Crystal & Symmetry & Case & Theory & Remark & Minimum W–C distance at maximum stress among atoms that are neighbors in the unstrained crystal [angstrom] & max. W-C interatomic distance at max. stress (zero-strain neighbor list) [angstrom] \\
\hline
WC (tungsten carbide) & P-6m2 & WC-type structure, in tension along [0001], other stresses relaxed & DFT-r2SCAN & past the first instability in r2SCAN & 2.42 & 2.42 \\